Computed values

OsLaGeSi in #11 / r2SCAN meta-GGA / Vzz at the La nucleus -3.83 ×10²¹ V/m² / asymmetry parameter of the electric field gradient at La 0.98 / unsigned quadrupole coupling constant (QCC) of La 19.1 MHz / position of the highest-frequency peak in the lanthanum NQR spectrum 3.66 MHz / Vzz at the Ge nucleus -9.90 ×10²¹ V/m² / asymmetry parameter of the electric field gradient at Ge 0.98
K3ScPu2S6 in C2/m / r2SCAN+rVV10 / Vzz at the Sc nucleus 0.32 ×10²¹ V/m² / asymmetry parameter of the electric field gradient at Sc 0.18 / unsigned quadrupole coupling constant (QCC) of Sc 1.70 MHz / position of the highest-frequency peak in the scandium NQR spectrum 0.362 MHz
YIr₃P (yttrium iridium phosphide) in #107 / r2SCAN meta-GGA / ωp 3.51 eV / r.m.s. Fermi speed 3.97 ×10⁵ m/s / ρλ 16.8 ×10⁻¹⁶ Ω m² / lowest free-carrier plasma energy 2.81 eV / largest principal plasma frequency 3.81 eV / resistivity × MFP along the best axis 14.3 ×10⁻¹⁶ Ω m²
Y-Mg-Pt compound YMg₂Pt₉ in #123 / r2SCAN meta-GGA / volume-normalised absorption cross-section of a small spherical particle in water over 400–700 nm 12 μm²/μm³ / volume-normalised absorption cross-section of a small spherical particle in water over 700–1350 nm 5.2 μm²/μm³
Y₂NiSb₄ (yttrium nickel antimonide) in #115 / r2SCAN+rVV10 / ωp 3.75 eV / r.m.s. Fermi speed 5.66 ×10⁵ m/s / ρλ 20.7 ×10⁻¹⁶ Ω m² / lowest free-carrier plasma energy 1.65 eV / largest principal plasma frequency 4.44 eV / resistivity × MFP along the best axis 15.0 ×10⁻¹⁶ Ω m²
Nb-Rh-Zn compound NbRh₃Zn₂ in #123 / r2SCAN meta-GGA / enthalpy of formation -0.5 eV per atom
Hf2In4Ga in P4/mbm / r2SCAN meta-GGA / Hf 5d PDOS at EF (states/eV/Hf atom) 0.82 / In 5s PDOS at EF (states/eV/In atom) 0.014 / In 5p PDOS at EF (states/eV/In atom) 0.19 / Ga 4s PDOS at EF (states/eV/Ga atom) 0.011 / Ga 4p PDOS at EF (states/eV/Ga atom) 0.19
CoV₃P₆O₂₄ in #1 / r2SCAN+U / compression modulus 62 GPa
(NH₄)₂MnCl₄·2H₂O in #121 / r2SCAN+U+rVV10 shifted to the HSE06 gap / ordinary refractive index at 589 nm 1.70 / RI at 589 nm (along c) 1.66 [experimental value: (NH4)2MnCl4(H2O)2 (phase not stated): refractive index 1.644 (at 589 nm, in the basal plane), refractive index 1.607 (at 589 nm, along c)]
HfFe₆P₄ (hafnium iron phosphide) in #187 / r2SCAN meta-GGA / dNN(Fe–P) 2.18 Å / dNN(Hf–P) 2.71 Å
TlInAl2Br8 in R-3 / r2SCAN+rVV10 / mean net atomic charge of Tl from Bader analysis 0.78 e / mean net atomic charge of In from Bader analysis 0.78 e / mean net atomic charge of Al from Bader analysis 2.36 e / mean net atomic charge of Br from Bader analysis -0.79 e
Sr-Mg-Au compound SrMg₄Au in #51 / r2SCAN meta-GGA / compression modulus 39 GPa
(NH₄)₂C₂O₄·H₂O in #18 / r2SCAN+rVV10 / E above hull 25 meV per atom / E_coh 4.16 eV per atom / ρ 1.59 g/cc
S₄I₂O₁₅ in #1 / r2SCAN+rVV10 / compression modulus 24 GPa
SrVF₇ (strontium vanadium fluoride) in #11 / r2SCAN meta-GGA / hole mass along the b-axis 3.4 m₀ / hole effective mass mh* at 19° to the [101̄] axis 8.5 m₀ / effective mass of holes in the [101] direction 12 m₀
C₂H₄N₄ in #9 / r2SCAN+rVV10 shifted to the HSE06 gap / RI (long-wavelength limit) 1.65 / ε∞ 2.72 / real refractive index (589 nm) 1.67 / long-wavelength refractive-index anisotropy 0.290 / birefringence (λ = 589 nm) 0.305 / Abbe value 47
Mn₅Si₃O₁₂ in #88 / HSE06 hybrid DFT / max. abs. magnetic moment per Mn atom (within atomic spheres) 4.41 Bohr magnetons
C10H10N2O2 in P21/c / r2SCAN+rVV10 / E above hull 230 meV per atom / E_coh 4.99 eV per atom / ρ 1.40 g/cc
MgBeSn₂P₄ (magnesium beryllium tin phosphide) in #82 / r2SCAN meta-GGA / bulk-to-shear modulus ratio 1.78 / longitudinal sound velocity vL 5.78 km/s / shear sound velocity 3.27 km/s / mean sound velocity vm 3.64 km/s / Debye temperature 385 K / minimum lattice thermal conductivity κ_min 0.87 W/m·K
ordered Ni₃Sn₀.₅Si₀.₅ in #123 / r2SCAN meta-GGA / Fermi-level DOS including spin-orbit effects 0.49 per eV per atom
Pd₂PtSb₄ (palladium platinum antimonide) in #12 / r2SCAN meta-GGA / G-modulus 36.5 GPa / E 97.5 GPa / Poisson coefficient 0.34 / ρ 9.58 g/cc / bulk modulus 98.7 GPa / A^U 0.65
Sc-Hf-Ni compound ScHfNi₁₀ in #47 / r2SCAN meta-GGA / Fermi-level DOS including spin-orbit effects 0.73 per eV per atom / cohesive energy with SOC 4.90 eV per atom
Ca₂Rh₄IrB₄ (calcium rhodium iridium boride) in #69 / r2SCAN meta-GGA / ωp 3.51 eV / r.m.s. Fermi speed 4.10 ×10⁵ m/s / ρλ 19.3 ×10⁻¹⁶ Ω m² / lowest free-carrier plasma energy 2.93 eV / largest principal plasma frequency 3.99 eV / resistivity × MFP along the best axis 16.2 ×10⁻¹⁶ Ω m²
TmOsB₂ (thulium osmium boride) in #62 / r2SCAN meta-GGA / volume-normalised absorption cross-section of a small spherical particle in water over 400–700 nm 12 μm²/μm³ / volume-normalised absorption cross-section of a small spherical particle in water over 700–1350 nm 4.6 μm²/μm³
In₂MnBr₆Cl₂ in #12 / HSE06 hybrid DFT / calculated smallest valence-to-conduction band separation at the same k-point 3.40 eV
C9H10N2O4 in P-1 / r2SCAN+rVV10 / smallest carbon–carbon separation d_min 1.37 Å
Sc4InSnC2 in P-6m2 / r2SCAN meta-GGA / CIE L* 76 / CIE 1976 a* coordinate -1 / b* 12 / CIELAB chroma 12
Ti-Ta compound Ti₂Ta in #191 / r2SCAN meta-GGA / unscreened Drude plasma energy 3.56 eV / smallest principal value of unscreened ħω_p 3.22 eV / lowest plasmon energy ħω_pl 9.42 eV / αs (opaque sample) 41 % / fraction of daylight transmitted by a 10-nm-thick film 18 % / hyperbolic bandwidth 0.00 eV
Bi₄As₃S in #6 / r2SCAN+rVV10 / ρ 8.41 g/cc
C14H11ClN2O in P-1 / r2SCAN+rVV10 / effective mass of electrons at an angle of 17° to the normal of the ab plane 2.1 m₀ / me* at 22° from [11̄0] 10 m₀ / effective mass of electrons at an angle of 17° to the crystallographic a axis 36 m₀
Pt₅ZnAs (platinum zinc arsenide) in #123 / r2SCAN meta-GGA / G-modulus 73.0 GPa / E 197 GPa / Poisson coefficient 0.35 / ρ 16.9 g/cc / bulk modulus 214 GPa / A^U 0.38
Ag₂BeSnTe₄ (silver beryllium tin telluride) in #121 / r2SCAN+rVV10 / mean net atomic charge of Ag from Bader analysis 0.13 e / mean net atomic charge of Be from Bader analysis 1.54 e / mean net atomic charge of Sn from Bader analysis 0.82 e / mean net atomic charge of Te from Bader analysis -0.65 e